Computed values

[DFT-r2SCAN] YScAs₂O₈ in No. 119, neutral oxygen vacancy (site 2 of 2), 48-atom cell, from the pure elements: ΔE_f = 2.7 eV
[DFT-r2SCAN] Ti₆In₂O(111) surface in No. 225, 4.8 Å film: mean NN distance = 2.270 angstrom, separation of the film's two opposite outermost atomic planes = 3.067 angstrom, minimum atomic pair distance r_min = 2.067 angstrom
[PET-MAD-S 1.6 (machine-learned potential)] A15 Mo₃Ge, indium incorporated on the molybdenum sublattice, 1 in 24: substitutional energy = 2.7 eV
[DFT-HSE06] SrScPd₂Al(100) surface in No. 119, 8.5 Å film (remark: doubtful): density of electronic states g(E) within roughly 0.2 eV on either side of the Fermi level = 0.601 states/eV per atom
[DFT-HSE06] Eu₃Cu₂Zn₂P₄ in No. 164, arsenic incorporated on the phosphorus sublattice (4-fold site), 1 in 12: density of electronic states g(E) within roughly 0.4 eV on either side of the Fermi level = 0.049 states/eV per atom, spin polarization P close to the Fermi level = 89.24 %, cell spin magnetic moment = 63 Bohr magnetons, largest local spin magnetic moment μ_spin = 6.953 Bohr magnetons
[DFT-HSE06] bixbyite indium oxide in No. 206, titanium incorporated on the indium sublattice (site 1 of 2), 1 in 16 (remark: doubtful: it includes the strain energy of another functional's geometry): substitutional energy = -3.1 eV
[SOGGA11] Mo₉NiSi₆ in No. 5, neutral silicon on the molybdenum site (15-fold site), 32-atom cell, from the pure elements (remark: doubtful: it includes the strain energy of another functional's geometry): ΔE_f = 1.5 eV
[MACE-MPA-0 (machine-learned potential)] Ru₄IrCo₉ in No. 156: incompressibility = 232 GPa
[r2SCAN+D3(BJ)] W₃VS₅Se₃ in No. 156, neutral selenium vacancy (site 3 of 3), 36-atom cell, from the pure elements: ΔE_f = 2.8 eV
[r2SCAN+rVV10] Sc₂NiGa(110) surface in No. 123, 4.5 Å film: density of electronic states g(E) within roughly 0.2 eV on either side of the Fermi level = 1.230 states/eV per atom
[mBEEF] MgZrPd₂ in No. 123: density of electronic states g(E) within roughly 0.2 eV on either side of the Fermi level = 0.627 states/eV per atom, mean Fermi velocity ⟨v_F⟩ = 5.190 10⁵ m/s
[DFT-PBEsol] LiO3 in Imm2, (100) surface, 6.8 Å film: vacuum work function = 5.0 eV